Calculated properties

r2SCAN meta-GGA predicts that the (11-20) face of LaScNi2Si2 (space group P-3m1, no. 164) (6.2 Å thick) has an E_surf of 1.70 J m⁻².
r2SCAN meta-GGA predicts that RhCo3Ni2 (space group P3m1, no. 156) has a frequency of the lowest Γ-point optical mode (negative values denote imaginary frequencies) of 51.43 cm-1.
PBEsol+DMFT gives the (10-11) face of CoIn (space group P6/mmm, no. 191) (10.4 Å thick) a calculated Eg of 0.00 eV.
r2SCAN meta-GGA gives the (110) surface of Ag4CuZn5 (space group P4/mmm) (4.2 Å film) a mean nearest-neighbour distance of 2.611 Å, a film thickness (nucleus to nucleus) of 2.808 Å and a smallest interatomic separation of 2.519 Å.
DFT-LDA predicts that Nb at the Ti position (site 3 of 7) in Ti7Cu3Al4 (space group P4mm, no. 99) (14.3% Nb doping) has an average DOS within approximately ±0.4 eV of the Fermi level of 0.866 states/eV per atom.
MACE-MPA-0 (machine-learned potential) gives GaAl3As3Sb (space group Amm2) an incompressibility of 66 GPa.
GGA-PBEsol gives the (0001) surface of Ru3Co (space group P63/mmc) (6.2 Å film) a vacuum work function of 5.21 eV.
r2SCAN meta-GGA predicts that Bi substituting for Pt in a sheet of HfSnPtS6 (1 in 4) has an a-axis length of 6.301 Å, a thickness d from the bottommost to the topmost atom of 2.996 Å, an average bond length at the dopant site (6 nearest neighbors) of 2.692 Å and a relative variation of the area per atom of 2.200 %.
r2SCAN meta-GGA predicts that BaCo2Si2 (space group I4/mmm, no. 139) has an a-axis length of 3.899 Å and a c lattice constant of 12.29 Å.
GGA-PBEsol predicts that the (110) face of CuInSn2 (space group P4/mmm, no. 123) (6.8 Å thick) has a vacuum work function of 4.24 eV.
SG4 predicts that Nb2IrSi2 (space group C2/m, no. 12) has an average DOS within approximately ±0.4 eV of the Fermi level of 0.476 states/eV per atom.
vdW-DF2 predicts that Na at the Sb position (5-fold site) in Sb2AsS2 (space group C2/m, no. 12) (1 of 12 replaced) (remark: doubtful: it includes the strain energy of another functional's geometry) has a ΔE_sub of -1.12 eV.
DFT-LDA gives the (0001) face of Sc2Pd2Sn (space group R-3m, no. 166) (14.7 Å thick) a vacuum work function of 3.22 eV.
r²SCAN+D3(BJ) predicts that N at the S position (site 2 of 3) in Zr2TiS6 (space group P-3m1, no. 164) (1 of 24 replaced) (remark: doubtful) has a total magnetic moment per cell of 0.333 Bohr magnetons and a largest on-site spin moment of 0.052 Bohr magnetons.
GGA-PBEsol gives Ta2Co6B (space group Fm-3m, no. 225) a ΔHf of -0.37 eV/atom.
HSE06 hybrid DFT predicts that Ru3Ir (space group P-6m2, no. 187) (remark: doubtful: it includes the strain energy of another functional's geometry) has a ΔHf of -0.02 eV/atom.
HISS gives NbMo5Ir2 (space group P-4m2, no. 115) an average DOS within approximately ±0.4 eV of the Fermi level of 0.750 states/eV per atom.
optPBE-vdW predicts that the (010) face of KAuSe (space group Cmcm, no. 63) (16.3 Å thick) has an electron affinity of 2.74 eV.
PBEsol+DMFT gives a neutral Al vacancy (site 2 of 6) in Ru3NiAl6 (space group Amm2, no. 38) (30 atoms/cell) a highest long-lived on-site d-electron moment in the paramagnetic (PM) phase of 0.079 Bohr magnetons and a maximum instantaneous local moment of a d shell of 1.381 Bohr magnetons.
r²SCAN+SOC gives TaIr8Al27 (space group C2/m, no. 12) (dopant pair: middle) an average DOS within approximately ±0.4 eV of the Fermi level of 0.178 states/eV per atom.
r2SCAN meta-GGA predicts that Cd at the Mg position in MgIn7 (space group Fm-3m, no. 225) (1 of 4 replaced) has an a-axis length of 9.332 Å, an average bond length at the dopant site (12 nearest neighbors) of 3.318 Å and a per-atom volume change ΔV/V0 of 0.438 %.
r2SCAN meta-GGA predicts that Ta6W5Mo (space group Immm) has a frequency of the lowest Γ-point optical mode (negative values denote imaginary frequencies) of 117.3 cm-1.
GGA-PBEsol predicts that a (10-10) film of FePt2 (about 13 Å thick, with Cr for the outermost Fe) has an average DOS within approximately ±0.2 eV of the Fermi level of 1.097 states/eV per atom, a spin polarization near the Fermi level of 10.38 % and a largest on-site spin moment of 3.100 Bohr magnetons.
GGA-PBEsol gives ordered MgSi0.5Ge0.5O3 (space group Cm, no. 8) a cell volume per atom of 10.7 Å³ per atom.